{"compound": "OH-terminated amorphous SiO₂ (4.1 OH nm⁻²)", "system": "reaction O-H* + Mo(NtBu)2(NMe2)2 → O-Mo(NtBu)2(NMe2)* + HNMe2 (Mo(NtBu)2(NMe2)2 = bis(tert-butylimido)bis(dimethylamido)molybdenum) at a full inhibitor layer of butylphosphonic acid (bound by BuPO3H2 + OH* → PC4H10O3* + H2O; 3.4 per nm²), 1.45 nm² periodic slab, gas held at 10 Pa", "method": "transition-state theory on r2SCAN+rVV10", "remark": "not checked against measurements; from a constrained structure, not a true saddle; one patch of a glass that a learned potential made; the final products' energy is unknown; the slab has a lower form; with estimated vibrations", "log10 of the net rate per site in s⁻¹ at 150 °C, ignoring competing reactions": -54.8, "log10 of the net rate per site in s⁻¹ at 250 °C, ignoring competing reactions": -45.9, "log10 of the net rate per site in s⁻¹ at 350 °C, ignoring competing reactions": -39.8}